Calculated properties

According to PBEsol on HSE06 geometries, a vacancy of B in BN (F-43m) (charge -1, spin 1, about Cs symmetry, nucleus: B with 4 N at 1.52 to 1.59 Å, 1.52 Å from the atom with the most spin, mean of 4 alike) (remark: not a gapped ground state in this method) has an isotropic ¹¹B hyperfine coupling a of -5.43 MHz, an axial ¹¹B hyperfine coupling b (A∥ = a + 2b) of 1.16 MHz, a quadrupole coupling eQVzz/h of ¹¹B of 0.47 MHz and a net spin on the atom (in its Voronoi cell) of 0.001 electrons.